compound	symmetry	case	functional	remark	result
rhombohedral AcHFI	R3m, #160	-	r²SCAN+D3(BJ)	-	effective mass of electrons 0.83 m_e
orthorhombic KGaOTe	Pmm2, #25	-	LAK	doubtful: it includes the strain energy of another functional's geometry	ΔHf -1.16 eV atom⁻¹
YBiO3	P3m1	1 + 1 superlattice	G0W0+BSE	-	refractive index at 589 nm including excitonic effects 2.461
tetragonal SrMg2CuIn	I4mm, #107	-	GGA-PBEsol	-	ρ 4.274 g cm⁻³; mean NN distance 2.816 Å; cell parameter a 4.464 Å; c-axis length 12.27 Å; average distance from Sr to its 16 nearest neighbors 3.606 Å
cubic LiMgYAg	F-43m, #216	SL with (m, n) = (1, 1)	DFT-LDA	doubtful: it includes the strain energy of another functional's geometry	ΔHf -0.08 eV atom⁻¹
orthorhombic TiCoCu	Cmcm, #63	-	r²SCAN	-	cell parameter a 3.014 Å; lattice parameter b 12.56 Å; c-axis length 3.928 Å; ρ 7.608 g cm⁻³; mean NN distance 2.485 Å; average distance from Co to its 10 nearest neighbors 2.553 Å
Rh2PtTi2Al2	P21/m	2 + 2 superlattice	MS2	doubtful: it includes the strain energy of another functional's geometry	ΔHf -0.81 eV atom⁻¹
tetragonal ordered ZnSe0.5S0.5	P-4m2, #115	SL with (m, n) = (3, 3)	GGA-PBEsol	-	hole effective mass mh* harmonically averaged over directions 0.316 m_e
tetragonal Fe4RbKSe4	P4/mmm, #123	SL with (m, n) = (1, 1)	PET-OMat-S (machine-learned potential)	-	ΔHf -0.46 eV atom⁻¹
Zr6Ga2CN	C2/m	1 + 1 superlattice	r²SCAN	-	average distance from N to its 6 nearest neighbors 2.286 Å; average distance from C to its 6 nearest neighbors 2.303 Å
orthorhombic PtAuAl	Cmme, #67	SL with (m, n) = (2, 2)	r²SCAN	-	average distance from Pt to its 14 nearest neighbors 2.924 Å
MnVFeSi	F-43m	1 + 1 superlattice	HSE	not the ground state; doubtful: it includes the strain energy of another functional's geometry	ΔHf -0.15 eV atom⁻¹